Simulation summary

(100) facet of LiF, reaction Li(PMe3)* + F* → Li vacancy + LiF(PMe3)(g) at a top Li atom (originally bonded to 5 F), surface unit cell of 1.18 nm² | ωB97M-V//r2SCAN+rVV10 (remark: not checked against measurements) | desorption energy of the etch product 3.82 eV
first activated complex in the rupture of the Si-Sn bond of the SiGeSn model cluster Si(OH)3-SnH3 by the F⁻ anion in aqueous medium, 3 further explicit waters, etchant at 1 mol/L, associative path; at this point: Si-F forms | ωB97M-V/SMD//B3LYP-D4 | Si-Sn Wiberg bond order (bond to the leaving group) 0.87 | intrinsic atomic orbital charge on the central Si 1.50 e | intrinsic atomic orbital charge on the leaving Sn 0.40 e | Si-F Wiberg bond order (forming bond) 0.22
electron ionization of gaseous Ir(NH2)2 with neutral loss of Ir(NH2) to leave NH2⁺ and 2 free electrons | B2GP-PLYP-D3(BJ)//ωB97X-D3(BJ) (remark: not checked against measurements) | thermochemical threshold energy at 0 K 14.75 eV
splitting of surface-bound SiFI into surface-bound SiI and one fluorine adatom on the silicon/titanium-terminated (131) face of C54 TiSi2 (a-axis shortest, c-axis longest) | harmonic transition-state theory on optB88-vdW//rev-vdW-DF2 (remark: the same calculation in rev-vdW-DF2 missed its lab check on barriers) | log10 of the forward rate constant in s⁻¹ (200 °C) 11.6 | log10 of the forward rate constant in s⁻¹ (300 °C) 11.9 | log10 of the forward rate constant in s⁻¹ (400 °C) 12.0
gas-phase reaction MgCpBr → MgCp + Br | a collision-limit estimate on CCSD(T)//PBE0-D3(BJ) (remark: not checked against measurements) | log10 of an upper bound on the high-pressure rate constant in s⁻¹ (200 °C) -29.1 | log10 of an upper bound on the high-pressure rate constant in s⁻¹ (300 °C) -21.2 | log10 of an upper bound on the high-pressure rate constant in s⁻¹ (400 °C) -15.6
bare Mo(110), tricarbonyl(cycloheptatriene)molybdenum adsorbed on a full inhibitor layer of trimethoxy(propyl)silane (bound by Si(nPr)(OMe)3 → SiC5H13O2* + CH2O* + ½ H2; 2.0 per nm²), 1.54 nm² cell | r2SCAN+rVV10 (remark: not checked against measurements; it binds more strongly between the inhibitors) | molecular adsorption energy (negative if bound) -0.78 eV
otherwise H-passivated Si(001)-2×1 surface, reaction BH3(g) → BH2* + H* (dissociative adsorption) at neighbouring atoms of two dimers in one row (bare Si and bare Si), surface cell area 2.36 nm² | r2SCAN+rVV10 (remark: this method missed its lab check on barriers; no saddle was found) | activation barrier (from the start of the path) 0.00 eV
amorphous oxide of In and Ga in the atomic ratio 1:5, Ga atom (bonded to 4 O; 3.95 Å from the defect) at interstitial H (charge +1; as a hydroxyl; nearest metals In at 2.4 Å, Ga at 2.5 Å, In at 2.6 Å, Ga at 3.0 Å and Ga at 3.4 Å) | LAK on r2SCAN geometries (remark: such values missed their lab check; a learned potential made the glass; the sign means little, as η is near 1) | quadrupole coupling C_Q of ⁷¹Ga -3.1 MHz
CH2NH adsorbed on Ru(0001) | detailed balance with unit sticking on rev-vdW-DF2 (remark: this method missed its lab check on binding energies) | log10 of the desorption rate constant in s⁻¹ (200 °C) -2.5 | log10 of the desorption rate constant in s⁻¹ (300 °C) 1.0 | log10 of the desorption rate constant in s⁻¹ (400 °C) 3.4
one H2O molecule incorporated in a-Ga2O3 (intact or as two OH groups), at a site beside a void where it rests at charge 0 as two hydroxyls, with O bonded to Ga at 1.93 Å, Ga at 2.07 Å, Ga at 2.23 Å, and O bonded to Ga at 1.98 Å, Ga at 2.05 Å | HSE06 (remark: a learned potential made the glass; not checked against measurements, and a related check on crystals missed; one site in one model) | energy as two hydroxyls less that as the whole molecule -0.25 eV
beta-Si3N4, Mg atom occupying a Si lattice site adjacent to a Si antisite on the N site, charge +1, Cs symmetry, local vibrational mode: the only one, mostly of atoms other than the defect's Si, in a phonon gap | HSE06 at r2SCAN's lattice (remark: its lab check passed, but had no case like this) | harmonic wavenumber 803 cm-1
a-InGaZnO4, Zn atom (bonded to 4 O; 3.84 Å from the defect) at interstitial H (charge +1; as a hydroxyl; nearest metals Ga at 2.4 Å, Zn at 2.6 Å, Ga at 2.6 Å, Ga at 3.1 Å and Zn at 3.1 Å) | HSE06 on r2SCAN geometries (remark: such values missed their lab check; a learned potential made the glass) | quadrupole coupling C_Q of ⁶⁷Zn 16.1 MHz
Au cluster (n = 4) deposited on α-cristobalite SiO2(101) with 4.9 Q³ (single) silanols per nm², before reaction with the surface | rev-vdW-DF2 (remark: the same calculation in r2SCAN+rVV10 missed its lab check; may include a change of the surface itself) | energy of the heaped or upright form less the flat-lying form -0.22 eV
B-doped wurtzite AlN with B on 4.17% of cation sites, (0001)-oriented film at +1% biaxial strain, single Al46B2N48 special quasirandom structure, monodomain | r2SCAN+rVV10 (remark: this method missed its lab check) | piezoelectric constant d33,f of a clamped film (along its normal) 4.61 pm/V
clean NiSi(010) surface (indexed in Pnma with b as the shortest axis), O atom (bonded to S, and to Si of the surface) of intact adsorbed SOCl2, adsorbed at a surface density of 0.89 × 10¹⁴ per cm² | RPBE ΔSCF on r2SCAN+rVV10 geometries (remark: not checked against measurements; the thin slab distorts; the surface is metastable, as it has a lower form; at best metastable, as a reacted form is lower) | core-level O 1s binding-energy shift (relative to O bonded to S in gaseous SOCl2, after adding the adsorbate-free surface's work function) -2.39 eV
reaction SnF4(AsH3)(g) → SnF4(g) + AsH3(g) | PBE0-D3(BJ)//ωB97X-D3(BJ) (remark: not checked against measurements) | bond dissociation energy at 0 K 0.48 eV
amorphous InGaZnO_x (In/Ga/Zn molar ratio 2/1/2), O atom (neighbours Ga at 1.79 Å (which has 4 O), In at 2.09 Å (5 O), In at 2.13 Å (5 O); 2.31 Å from the defect) at an O vacancy holding one H (charge +1; as H on metal; the missing O was bonded to 2 In, 1 Ga and 1 Zn; nearest metals Zn at 1.9 Å, In at 2.2 Å, Ga at 2.4 Å, In at 2.6 Å and Zn at 3.1 Å) | r2SCAN (remark: not checked against measurements; a learned potential made the glass; without the cell's charged background, about 0.2 eV higher per unit of positive charge; with the core hole its sign may differ) | initial-state O 1s binding-energy shift (relative to its element's mean in the defect-free film) 0.19 eV | initial-state O 1s binding-energy shift (relative to the same atom without the defect) 0.50 eV
monoclinic HfO2 (P21/c), Si on Hf's site next to a vacancy of O, charge +1, spin 1/2, on the O site with 3 Hf at a mean 2.08 Å, about C1 symmetry, nucleus: O with 4 Hf at 2.16 to 2.29 Å, 5.89 Å from the atom with the most spin | r2SCAN on HSE06 geometries (remark: this charge is never the stable one) | quadrupole coupling eQVzz/h of ¹⁷O -1.23 MHz | net spin on the atom (in its Voronoi cell) 0.014 electrons
one sodium atom on an unsupported 1T-ZrS2 monolayer with two sulfur vacancies, one on each side, at the closest possible distance, at its landing site | r2SCAN+rVV10 (remark: the spin state depends on the k-mesh) | Hirshfeld moment of Na 0.00 μB | net spin moment 1 μB
bare (100) face of TiN, (2,4-dimethylpentadienyl)(ethylcyclopentadienyl)ruthenium adsorbed on a full inhibitor layer of 3-hexyne (bound by hexyne → C6H9* + ½ H2; 2.8 per nm²), 1.78 nm² surface unit cell | r2SCAN+rVV10 | shortest distance from the molecule's Ru to an inhibitor's H 2.82 Å | height of the precursor's Ru above the undisturbed layer's top heavy atom 1.6 Å | net Bader charge of the adsorbed molecule 0.02 e
O vacancy with 2 neighboring O replaced by 2 N, near the a-HfO2/a-In3GaZn2O8 interface, a-HfO2 side of interface 1, d = 0.1 Å | HSE06 (remark: one site in one model; the defect moves or rebonds away from this site) | net spin moment (charge state +2) 0.00 μB
amorphous InGaZnO_x (In/Ga/Zn molar ratio 5/1/3), In atom (neighbours O at 2.06, 2.09, 2.13, 2.19 and 2.34 Å; nearest metal Zn at 3.13 Å; 4.54 Å from the defect) at an O vacancy (charge +1; the missing O was bonded to 2 In and 2 Zn; nearest metals Zn at 2.0 Å, Zn at 2.0 Å, In at 2.5 Å, In at 2.7 Å and Zn at 2.8 Å) | LAK on r2SCAN geometries (remark: not checked against measurements; a learned potential made the glass; it may ionize in a larger cell; the isotropic part lacks core polarization; this form is never the stable one in HSE06) | isotropic ¹¹⁵In hyperfine coupling 101 MHz | principal ¹¹⁵In hyperfine value (smallest in size) 99.0 MHz | principal ¹¹⁵In hyperfine value (middle in size) 99.0 MHz | principal ¹¹⁵In hyperfine value (largest in size) 104 MHz
rutile TiO2 with 1 Zn for Ti and 1 O vacancy in 8 formula units, lowest arrangement found, stress-free, space group Cm | DD-PBE0 on r2SCAN+rVV10 geometries (remark: not checked against measurements) | theoretical band gap 3.6 eV
reaction SiH* → H* + Si* on Si-terminated TaSi2(10-12) | rev-vdW-DF2 (remark: this method missed its lab check) | activation barrier from the adsorbed reactant 0.59 eV